DFT results

According to r²SCAN, monoclinic silver(I) tellurate (C2/m, no. 12) has an enthalpy of formation of -0.64 eV atom⁻¹.